1. dimerized Si(100)-(2×1), θ(H) = 1 ML, one H on every dimer atom, reaction Si-H* + InMe3 → Si-InMe2* + CH4 (ligand exchange on a hydrogen-ended surface), 1.18 nm² cell: r²SCAN+rVV10 zero-point correction to the activation barrier (from the adsorbed state) -0.03 eV, zero-point correction to the transition-state energy (relative to the separated reactants) 0.01 eV, zero-point correction to the adsorption energy before reaction 0.03 eV, zero-point correction to the reaction energy (from the separated reactants to the separated products) 0.09 eV
2. α-cristobalite SiO2(101) with 4.9 single silanols per nm², etch step (*O)2(*S)SiF + HCl(g) → (*O)2SiClF + *SH (HCl breaking the Si-S back bond; S in place of one of the site's O neighbours), 1.63 nm² cell: r²SCAN+rVV10 zero-point correction to the activation barrier (from the adsorbed state) 0.00 eV, zero-point correction to the transition-state energy (relative to the separated reactants) 0.03 eV, zero-point correction to the adsorption energy before reaction 0.03 eV, zero-point correction to the reaction energy (from the separated reactants to the product) 0.08 eV
3. H-covered Si0.5Ge0.5(100) surface (2×1, 1 H on each dimer atom), etch step (*Ge)2Si(OH)2 + H2O(g) → (*Ge)Si(OH)3 + *GeH (H2O breaking the Si-Ge back bond; once the site has reacted with 1 H2O), at the Si that starts bonded to O at 1.64, O at 1.65, Ge at 2.38 and Ge at 2.39 Å, whose 2.38 Å bond breaks, 1.22 nm² cell: r²SCAN+rVV10 (remark: one random arrangement of the alloy) zero-point correction to the activation barrier (from the adsorbed state) -0.02 eV, zero-point correction to the transition-state energy (relative to the separated reactants) 0.08 eV, zero-point correction to the adsorption energy before reaction 0.11 eV, zero-point correction to the reaction energy (from the separated reactants to the product) 0.02 eV